DFT results

- rutile tin dioxide [P42/mnm, tetragonal], Cu at the Sn position, net charge 0, spin state S = 3/2, defect symmetry ~C2v: PBEsol on HSE06 geometries (remark: the ground state is unsure) net spin magnetization summed over all Cu sites 0.94 electrons, net spin magnetization summed over all O sites 2.07 electrons, net spin magnetization summed over all Sn sites 0.00 electrons
- α-quartz silica [P3221, trigonal], Hf at the Si position next to a Cu interstitial, defect charge +2, electron spin 1/2, point symmetry ~C1: PBEsol on HSE06 geometries net spin magnetization summed over all Cu sites 0.60 electrons, net spin magnetization summed over all Hf sites 0.00 electrons, net spin magnetization summed over all O sites 0.40 electrons, net spin magnetization summed over all Si sites 0.00 electrons